Computed values

W3Si5C8 (space group Pm), N substituting for C (site 6 of 8), 1 in 16; TM (remark: doubtful: the cells may differ in a second way, such as a distortion that only some of them made, so their differences needn't come from the stated change); N(E) within ~0.4 eV of EF: 0.297 states/eV per atom